First-principles data

formula	case	method	remark	result
(101) surface of α-cristobalite SiO₂ with NH₂ at a coverage of 4.9 nm⁻²	O atom (in C4H10AlO; bonded to C and Al; accepting an H bond from N) of the adsorbed product of the step N-H* + AlMe2(OiPr) → N-AlMe(OiPr)* + CH4, coverage 0.61 per nm²	HSE06 ΔSCF on r2SCAN+rVV10 geometries	its lab check passed, but had no case like this; one of several forms of this termination; the surface is metastable, as it has a lower form; the product may have lower forms	O 1s binding energy (referenced to the vacuum level of the adsorbate-free surface, calibrated to one measured line) 535.00 eV; oxygen 1s core-electron binding energy shift (ΔCEBE) from the same level in the substrate -1.30 eV
am-HfO₂ with a surface OH concentration of 6.7 per nm²	surface O atom (bonded to H and Hf, and to Al of the adsorbate; level with the adsorbate-free surface's top heavy atom) beside the adsorbed product of the step O-H* + AlCl3 → O-AlCl2* + HCl, coverage 0.84 per nm²	PBEsol ΔSCF on r2SCAN+rVV10 geometries	its lab check passed, but had no case like this; one small patch, and a learned potential made the glass; the product may have lower forms	O 1s binding energy (referenced to the vacuum level of the adsorbate-free surface, calibrated to one measured line) 537.32 eV; oxygen 1s core-electron binding energy shift (ΔCEBE) from the same level in the substrate 2.81 eV
clean anatase TiO₂(101) surface	surface O atom (bonded to 3 Ti, and to Cl of the adsorbate; 0.5 Å below the adsorbate-free surface's top heavy atom) beside intact adsorbed ClF3, coverage 0.86 per nm²	r2SCAN ΔSCF on r2SCAN+rVV10 geometries	its lab check passed, but had no case like this; at best metastable, as a reacted form is lower	O 1s binding energy (referenced to the vacuum level of the adsorbate-free surface, calibrated to one measured line) 536.47 eV; oxygen 1s core-electron binding energy shift (ΔCEBE) from the same level in the substrate 0.89 eV; initial-state contribution to the O 1s core-level shift relative to the substrate peak 0.80 eV; screening component of the substrate-referenced oxygen 1s binding-energy shift 0.09 eV
ZrO₂(001) (monoclinic, hydroxylated, bridging OH at 7.5 nm⁻²)	surface O atom (bonded to 2 Zr, and to Ta of the adsorbate; level with the adsorbate-free surface's top heavy atom; one of 2 alike) beside the adsorbed product of the step O-H* + Ta(NMe2)5 → O-Ta(NMe2)4* + HNMe2, coverage 0.93 per nm²	HSE06 ΔSCF on r2SCAN+rVV10 geometries	its lab check passed, but had no case like this; the product may have lower forms	O 1s binding energy (referenced to the vacuum level of the adsorbate-free surface, calibrated to one measured line) 534.75 eV; oxygen 1s core-electron binding energy shift (ΔCEBE) from the same level in the substrate -0.30 eV
clean W(110) surface	O atom (in C4O4W; bonded to C, and to 2 W of the surface) of the adsorbed product of the step W(CO)5* → W(CO)4* + CO* (earlier: W(CO)6 dissociates at its bond to CO), coverage 0.88 per nm²	RPBE ΔSCF on r2SCAN+rVV10 geometries	its lab check passed, but had no case like this; the product may have lower forms	O 1s core-level binding energy (CLBE, Fermi-level reference, aligned to one measured peak) 531.19 eV
adsorbate-free wurtzite-type ZnO(10-10)	surface O atom (bonded to 3 Zn, and to Ga of the adsorbate; 0.1 Å above the adsorbate-free surface's top heavy atom; one of 2 alike) beside the adsorbed product of the step GaMe3 → GaMe2* + Me*, coverage 0.75 per nm²	PBEsol ΔSCF on r2SCAN+rVV10 geometries	its lab check passed, but had no case like this; the product may have lower forms	O 1s binding energy (referenced to the vacuum level of the adsorbate-free surface, calibrated to one measured line) 535.43 eV; oxygen 1s core-electron binding energy shift (ΔCEBE) from the same level in the substrate -0.19 eV
hydroxylated α-Al2O3(0001), with 5.1 terminal OH and 5.1 bridging OH per nm²	surface O atom (bonded to 3 Al; accepting an H bond from O; 2.4 Å below the adsorbate-free surface's top heavy atom) beside intact adsorbed acetylacetone (enol), coverage 0.73 per nm²	HSE06 ΔSCF on r2SCAN+rVV10 geometries	a bond of the surface opens	O 1s binding energy (referenced to the vacuum level of the adsorbate-free surface, calibrated to one measured line) 536.32 eV; oxygen 1s core-electron binding energy shift (ΔCEBE) from the same level in the substrate -0.17 eV
bare β-Ga₂O₃ (010) surface	O atom (bonded to H and C, and to Ga of the surface; donating an H bond to O) of intact adsorbed EtOH, coverage 0.73 per nm²	PBEsol ΔSCF on r2SCAN+rVV10 geometries	its lab check passed, but had no case like this; the surface is metastable, as it has a lower form	O 1s binding energy (referenced to the vacuum level of the adsorbate-free surface, calibrated to one measured line) 538.78 eV; oxygen 1s core-electron binding energy shift (ΔCEBE) from the same level in the substrate 2.35 eV
stack of ZrO₂ (monoclinic, (010) orientation) between TiN(001) electrodes with its oxygen content raised by 5.5 atoms/nm²	O atom (bonded to 1 Mg at 2.06 Å and 3 Zr at 2.10 to 2.30 Å; bonded to the added Mg; 4.4 Å into the monoclinic ZrO2(010) from the electrode's outer plane) at Mg on Zr's site (3.2 Å into the monoclinic ZrO2(010) from the electrode's outer plane) in a stack	LAK ΔSCF on r2SCAN geometries	atoms' shifts narrowly missed their lab check; one small model of the interface; includes a wider rearrangement of the stack; the oxide's binding energies are probably too high	O 1s core-electron binding energy (CEBE) from the Fermi level, with one-line calibration to experiment 530.64 eV
clean Ir(111) surface	O atom (in C2CoNO3; bonded to C; O-C 1.17 Å) of reacted Co(CO)3(NO) (split into C2CoNO3 (on Ir) and CO (on Ir)), coverage 0.98 per nm²	PBEsol ΔSCF on r2SCAN+rVV10 geometries	its lab check passed, but had no case like this; other products may be lower	O 1s core-level binding energy (CLBE, Fermi-level reference, aligned to one measured peak) 531.04 eV
hydroxylated rutile SnO₂(110) with 4.7 terminal and 4.7 bridging OH per nm²	O atom (in HO2; bonded to H and O; accepting an H bond from O, donating an H bond to O) of the adsorbed product of the step OH* + H2O2 → OOH* + H2O, coverage 0.78 per nm²	PBEsol ΔSCF on r2SCAN+rVV10 geometries	its lab check passed, but had no case like this; the product may have lower forms	O 1s binding energy (referenced to the vacuum level of the adsorbate-free surface, calibrated to one measured line) 538.45 eV; oxygen 1s core-electron binding energy shift (ΔCEBE) from the same level in the substrate 2.50 eV